Computed values

| crystal | symmetry | functional | result | measured |
|---|---|---|---|---|
| BaMgZr2Se6 | P-31m | r²SCAN+rVV10 | ΔE<sub>f</sub> -1.69 eV per atom | - |
| intermetallic LaRh<sub>3</sub>Ga<sub>2</sub> | P6/mmm | PBEsol | ΔE<sub>f</sub> -0.80 eV per atom | - |
| BaIr<sub>2</sub>SnGe (barium iridium tin germanide) | P4/nmm | r2SCAN | shear modulus 39 GPa; elastic modulus 99 GPa | - |
| Hf<sub>5</sub>TaSn<sub>2</sub>B (hafnium tantalum tin boride) | Amm2 | r2SCAN | bulk elastic modulus 140 GPa | - |
| TaFeP (tantalum iron phosphide) | P-62m | r2SCAN | largest atomic magnetic moment 1.85 Bohr magnetons; saturation magnetic polarisation J<sub>s</sub> 0.00 T; abs((N_↑ − N_↓)/(N_↑ + N_↓)) at E<sub>F</sub> 0.0 %; magnetic energy difference ΔE = E<sub>other</sub> − E<sub>FM</sub> (lowest-energy other order) -32 meV per magnetic atom | - |
| NiFe2O4 | R3m | r2SCAN | largest atomic magnetic moment 3.84 Bohr magnetons; saturation magnetic polarisation J<sub>s</sub> 0.80 T; magnetic energy difference ΔE = E<sub>other</sub> − E<sub>FM</sub> (lowest-energy other order) -196 meV per magnetic atom | NiFe2O4 (inverse spinel, Fd-3m): ordered moment = 4.73 μB (for Fe, octahedral B site, neutron diffraction); NiFe2O4 (spinel, Fd-3m): saturation magnetisation = 0.34 T (293 K) |
| LiAlPoTe | I2<sub>1</sub>2<sub>1</sub>2<sub>1</sub> | r2SCAN | high-frequency dielectric constant ε<sub>∞</sub> (r2SCAN) 6.19 | - |
| Ba<sub>3</sub>BiMnF<sub>5</sub> (barium bismuth manganese fluoride) | P4/nmm | r²SCAN+U | ΔE<sub>f</sub> -3.29 eV per atom | - |
| half-Heusler MnPtSn | F-43m | r²SCAN+rVV10 | total magnetic moment per atom 1.31 μ_B/atom | saturation moment per atom = 1.17 μB (C1b) |
| CoThI<sub>6</sub> (cobalt thorium iodide) | C2 | r²SCAN+U+rVV10 | calculated band gap E<sub>g</sub> 2.21 eV | - |
| Ca<sub>2</sub>Cr<sub>2</sub>O<sub>5</sub> (calcium chromium oxide) | Ima2 | r²SCAN+U+rVV10 | largest atomic magnetic moment 2.33 Bohr magnetons; saturation magnetic polarisation J<sub>s</sub> 0.00 T; magnetic energy difference ΔE = E<sub>other</sub> − E<sub>FM</sub> (lowest-energy other order) -41 meV per magnetic atom | - |
| Cs<sub>2</sub>LiFeF<sub>6</sub> (cesium lithium iron fluoride) | Fm-3m | r²SCAN+U | largest atomic magnetic moment 4.11 Bohr magnetons; saturation magnetic polarisation J<sub>s</sub> 0.00 T; magnetic energy difference ΔE = E<sub>other</sub> − E<sub>FM</sub> (lowest-energy other order) -1 meV per magnetic atom | - |